We ran r²SCAN on TaRuN2 (space group P3m1) (at 10 GPa) and found that its lattice parameter a is 2.924 angstrom, its c lattice constant is 11.12 angstrom, its density is 12.51 g cm⁻³, its mean nearest-neighbour distance is 2.099 angstrom and its mean bond length between the Ta site and its 6 nearest neighbours is 2.154 angstrom.

When NiCu3 (space group Cmmm) (+1.2% biaxial strain in the (100) plane) is calculated with PBEsol, the lattice parameter a is 4.965 angstrom, the lattice parameter b is 7.096 angstrom, the c lattice constant is 2.543 angstrom, the density is 9.244 g cm⁻³, the mean nearest-neighbour distance is 2.483 angstrom and the distance from copper to the closest atom in its first coordination shell is 2.483 angstrom.

When S$_{4}$TaW (space group P$\bar{6}$m2) is calculated with PBE+D3(BJ), the lattice parameter a is 3.228 angstrom, the c lattice constant is 12.03 angstrom, the density is 7.542 g cm⁻³ and the mean nearest-neighbour distance is 2.437 angstrom.

When calcium difluoride (space group P4$_{2}$/mnm) is calculated with PBE, the lattice parameter a is 5.236 angstrom, the c lattice constant is 3.584 angstrom, the density is 2.639 g cm⁻³, the mean nearest-neighbour distance is 2.274 angstrom, the distance from calcium to the closest atom in its first coordination shell is 2.274 angstrom and the distance from calcium to the furthest atom in its first coordination sphere is 2.291 angstrom. When CaF2 (Fm-3m) is measured, the density is 3.18 g/cm³ (natural).